Computed values

bare Ru(0001), reaction CCTBA → C12H9Co2O6* + H* (by C-H scission; CCTBA = dicobalt hexacarbonyl tert-butylacetylene) at a full inhibitor layer of (dimethylamino)trimethylsilane (bound by SiMe3(NMe2) → SiC5H14N* + ½ H2; 1.9 per nm²), less one molecule per cell,, 1.57 nm² cell, gas at 10 Pa by transition-state theory on r²SCAN+rVV10 (remark: not checked against measurements; an unconfirmed saddle; with estimated vibrations) -> Arrhenius activation energy of the reaction from the adsorbed state (250 °C) 0.16 eV, log10 of the prefactor of the reaction from the adsorbed state in s⁻¹ (250 °C) 13.1, log10 of the rate constant of the reaction from the adsorbed state in s⁻¹ (250 °C) 11.5, log10 of the reverse rate constant in s⁻¹ (250 °C) 7.0, log10 of the reaction probability per collision (250 °C) 0.0
bare (110) face of tungsten, reaction MoCl5 → MoCl5* (between the inhibitors) at a full inhibitor layer of FC6H4NH2 (bound by FC6H4NH2 → C6H5NF* + ½ H2; 2.7 per nm²), 1.48 nm² slab cell, gas phase at 10 Pa by transition-state theory on optB88-vdW//r²SCAN+rVV10 (remark: not checked against measurements; each molecule is taken to wait as the bound ion; from a constrained structure, not a true saddle; the adsorbed precursor is ionized, so this holds only at about one per cell; the inhibitors move aside, over an unknown barrier; the top may be a constrained point on the way into the layer; with estimated vibrations) -> Arrhenius activation energy of the reaction from the adsorbed state (400 °C) 2.12 eV, log10 of the rate constant of the reaction from the adsorbed state in s⁻¹ (400 °C) -4.1